Simulation summary

| Formula | Symmetry | Case | Functional | Remark | Result |
|---|---|---|---|---|---|
| Ba2InGaO5 | Ima2 | Hg substituting for Ga, 1 in 4 | DSH | doubtful | total spin moment per cell 1 Bohr magnetons |
| heterogenite (HCoO₂) | R3̄m, rhombohedral | neutral H vacancy defect (v_{H}), calculated in a cell of 64 atoms | r²SCAN | - | total spin moment per cell 1 Bohr magnetons |
| Ca₃AsP₂ | P6̄2m, hexagonal | Si dopant on an As site (Si_{As}), 1 in every 6 substituted | r²SCAN | doubtful | total spin moment per cell 0.500 Bohr magnetons; max. atomic spin moment ms 0.097 Bohr magnetons |
| AgRhGeS₄ | Imma, orthorhombic | As dopant on a S site (As_{S}) (next to 1 Ag, 1 Ge and 2 Rh), 1 in every 16 substituted | GGA-PBEsol | doubtful | total spin moment per cell 0.376 Bohr magnetons; max. atomic spin moment ms 0.056 Bohr magnetons |
| tetragonal SrCuO₂ | - | Mo dopant on a Sr site (Mo_{Sr}), 1 in every 8 substituted | r²SCAN | doubtful | total spin moment per cell 2.026 Bohr magnetons |
| iodine | C2, monoclinic | neutral single vacancy (v_{I}) (site 1 of 4), calculated in a cell of 24 atoms | r²SCAN | - | total spin moment per cell 1 Bohr magnetons; max. atomic spin moment ms 0.154 Bohr magnetons |
| lithia | Fm3̄m, cubic | As dopant on an O site (As_{O}), 1 in every 16 substituted | MN15-L | - | total spin moment per cell 1 Bohr magnetons |
| ordered GaTe₀.₂₅Se₀.₇₅ | Pmn2₁, orthorhombic | Ge dopant on a Ga site (Ge_{Ga}) (site 3 of 4), 1 in every 16 substituted | r2SCAN+D3(BJ) | doubtful: the moment doesn't fit the electron count, so bands are partly filled on this k-mesh | total spin moment per cell 0.556 Bohr magnetons; max. atomic spin moment ms 0.106 Bohr magnetons |
| LiSc2NbO6 | R3 | W substituting for Nb, 1 in 4 | GGA-PBEsol | - | total spin moment per cell 1 Bohr magnetons |
| RbLi₂F₃ | I4/mmm, tetragonal | neutral Li vacancy defect (v_{Li}), calculated in a cell of 30 atoms | BLYP | - | total spin moment per cell 1 Bohr magnetons; max. atomic spin moment ms 0.127 Bohr magnetons |
| HfZrTiS₆ | P3m1, trigonal | N dopant on a S site (N_{S}) (site 1 of 6), 1 in every 24 substituted | r2SCAN+D3(BJ) | doubtful | total spin moment per cell 0.333 Bohr magnetons; max. atomic spin moment ms 0.050 Bohr magnetons |
| lakargiite (calcium zirconium oxide) | - | Ru dopant on a Zr site (Ru_{Zr}), 1 in every 8 substituted | r2SCAN+D3(BJ)-ATM | - | total spin moment per cell 2 Bohr magnetons; max. atomic spin moment ms 1.266 Bohr magnetons |
| BaMgAsH | P4/nmm | neutral H interstitial, 32-atom cell | LDA | - | total spin moment per cell 0.920 Bohr magnetons; max. atomic spin moment ms 0.328 Bohr magnetons |
| LaVO4 | P21/c | Ru substituting for V, 1 in 4 | r²SCAN | - | total spin moment per cell 1 Bohr magnetons; max. atomic spin moment ms 0.513 Bohr magnetons |
| In₃AlP₂As₂ | C2, monoclinic | neutral antisite P on the In sublattice (P_{In}) (site 2 of 2), calculated in a cell of 32 atoms | r²SCAN | doubtful | total spin moment per cell 0.222 Bohr magnetons; max. atomic spin moment ms 0.029 Bohr magnetons |
| rubidium rhodizonate | C2/m, monoclinic | neutral O vacancy defect (v_{O}) (site 2 of 2), calculated in a cell of 28 atoms | GGA-PBEsol | - | total spin moment per cell 2 Bohr magnetons; max. atomic spin moment ms 0.491 Bohr magnetons; median of the energy distribution of optical transitions 1.923 eV |
| Sn3Si4Ge7 | R3 | neutral Si vacancy (site 1 of 2), 28-atom cell | r2SCANh | doubtful | total spin moment per cell 2 Bohr magnetons |
| Cu₆MnWSe₈ | P4̄m2, tetragonal | P dopant on a Se site (P_{Se}) (next to 3 Cu and 1 Mn), 1 in every 16 substituted | BEEF-vdW | - | total spin moment per cell 5 Bohr magnetons; max. atomic spin moment ms 3.133 Bohr magnetons |
| CsNiC₂N₂Br | I4/mmm, tetragonal | neutral antisite Ni on the Br sublattice (Ni_{Br}), calculated in a cell of 28 atoms | LDA | doubtful: the moment doesn't fit the electron count, so bands are partly filled on this k-mesh | total spin moment per cell 4.106 Bohr magnetons; max. atomic spin moment ms 1.351 Bohr magnetons |
| Cd4HgZnTe6 | R3 | Bi substituting for Te (next to 4 Cd), 1 in 12 | r²SCAN | doubtful: the moment doesn't fit the electron count, so bands are partly filled on this k-mesh | total spin moment per cell 0.556 Bohr magnetons; max. atomic spin moment ms 0.139 Bohr magnetons |
| RhPdNiAl | F4̄3m, cubic | Zn dopant on a Ni site (Zn_{Ni}), 1 in every 8 substituted | TASK | doubtful | total spin moment per cell 6.386 Bohr magnetons |
| cubic barium tin oxide | Pm3̄m, cubic | Na dopant on a Sn site (Na_{Sn}), 1 in every 8 substituted | LDA | doubtful: the moment doesn't fit the electron count, so bands are partly filled on this k-mesh | total spin moment per cell 2.488 Bohr magnetons; max. atomic spin moment ms 0.216 Bohr magnetons |
| Rb₂LiVO₄ | Cmc2₁, orthorhombic | neutral Rb self-interstitial (Rbᵢ), calculated in a cell of 32 atoms | LDA+U | - | total spin moment per cell 1 Bohr magnetons; max. atomic spin moment ms 0.894 Bohr magnetons |
| cubic cadmium telluride | - | Nb dopant on a Cd site (Nb_{Cd}), x_Nb = 12.5% | HSE | - | total spin moment per cell 2.933 Bohr magnetons; max. atomic spin moment ms 1.927 Bohr magnetons |
| B1 strontia | - | Ir dopant on a Sr site (Ir_{Sr}), 1 in every 27 substituted | r2SCAN+D3(BJ)-ATM | - | total spin moment per cell 1 Bohr magnetons; max. atomic spin moment ms 0.828 Bohr magnetons |
| trirutile-type magnesium tantalate | - | Ag dopant on a Mg site (Ag_{Mg}), 1 in every 4 substituted | GGA-PBEsol | doubtful | total spin moment per cell 0.333 Bohr magnetons; max. atomic spin moment ms 0.155 Bohr magnetons |
| barium metatantalate | P4/mmm, tetragonal | neutral O vacancy defect (v_{O}) (6-fold site), calculated in a cell of 36 atoms | r2SCAN+rVV10 | doubtful: the moment doesn't fit the electron count, so bands are partly filled on this k-mesh | total spin moment per cell 1.503 Bohr magnetons; max. atomic spin moment ms 0.052 Bohr magnetons |
| K₂AlH₅ | P4/mmm, tetragonal | neutral H vacancy defect (v_{H}) (1-fold site), calculated in a cell of 32 atoms | r²SCAN | - | total spin moment per cell 1 Bohr magnetons; max. atomic spin moment ms 0.036 Bohr magnetons |
| Sr₃GeO₅ | P4̄3m, cubic | Bi dopant on a Ge site (Bi_{Ge}), 1 in every 4 substituted | MS-B86bl | - | total spin moment per cell 1 Bohr magnetons; max. atomic spin moment ms 0.170 Bohr magnetons |
| LiB₆C | Amm2, orthorhombic | Mg dopant on a Li site (Mg_{Li}), 1 in every 8 substituted | HSE | doubtful | total spin moment per cell 0.000 Bohr magnetons; max. atomic spin moment ms 0.000 Bohr magnetons |
| Rb₂ZrCl₄Br₂ | C2/m, monoclinic | In dopant on a Zr site (In_{Zr}), 1 in every 4 substituted | r²SCAN | doubtful | total spin moment per cell 0.994 Bohr magnetons |
| BaCu₃O₄ | Cmmm, orthorhombic | Si dopant on a Cu site (Si_{Cu}) (site 1 of 2), 1 in every 12 substituted | r²SCAN | doubtful: the moment doesn't fit the electron count, so bands are partly filled on this k-mesh | total spin moment per cell 3.496 Bohr magnetons; max. atomic spin moment ms 0.525 Bohr magnetons |